a-InGaZnO₄ at a low density of 4.75 g/cm³, Ga atom (bonded to 4 O; 3.79 Å from the defect) at interstitial H (charge -1; as a hydroxyl; nearest metals Ga at 2.6 Å, In at 2.9 Å, In at 3.0 Å, Ga at 3.8 Å and Zn at 3.8 Å) | HSE06 on r²SCAN geometries (remark: such values missed their lab check; a learned potential made the glass; metals trap two of the electrons, and in HSE06 such forms are almost never as stable as charge +1) | ⁷¹Ga NMR quadrupolar coupling parameter C_Q: 21.4 MHz